Simulation summary

Formula  System  Theory  Remark  log10(r_net / s⁻¹) per site at 150 °C, competing reactions neglected  log10(r_net / s⁻¹) per site at 250 °C, competing reactions neglected  log10(r_net / s⁻¹) per site at 350 °C, competing reactions neglected
TiN(100) (clean surface)  reaction RuCpEt(CO)2 → Ru(C5H5)(CO)2* + Et* (RuCpEt(CO)2 = dicarbonyl(cyclopentadienyl)(ethyl)ruthenium) at a full inhibitor layer of bis(dimethylamino)dimethylsilane (bound by SiMe2(NMe2)2 → SiC4H12N* + C2H6N*; 1.1 per nm²), less one molecule per cell,, 1.78 nm² cell, gas at 10 Pa  transition-state theory on rev-vdW-DF2//r2SCAN+rVV10  not checked against measurements; its electronic state is in doubt; the product can fall back, so it assumes a further step that takes 1 s; with estimated vibrations  0.3  -0.7  -2.8